First-principles data

| Formula | Case | Functional | Zn-S bond length of the newly formed bond in the product [angstrom] |
|---|---|---|---|
| Ge(100)-(2×1), with one SH and one H on each dimer, and every SH on the same side of the row | reaction S-H* + ZnEt2 → S-ZnEt* + C2H6 (first ligand exchange), 1.28 nm² cell | r2SCAN+rVV10 | 2.21 |